Simulation summary

Q: What does PET-OMat-S (machine-learned potential) give for Mn2CaTe3 (space group P-3m1, No. 164) (remark: not the ground state)?
A: The volume is 27 Å³ per atom.

Q: What does PET-OMat-S (machine-learned potential) give for Al4RhPt3 (space group R3, No. 146)?
A: The bulk modulus B0 is 183 GPa.

Task: estimate the PET-OMAD-S (machine-learned potential) result for rock-salt PbSe.
Answer: bulk modulus B0 48 GPa
In the lab, it shows a bulk modulus of 54.1 GPa (298 K).

Q: What does GGA-PBEsol give for SnNiRhMn (space group F-43m, No. 216) (at 20 GPa)?
A: The volume is 13 Å³ per atom.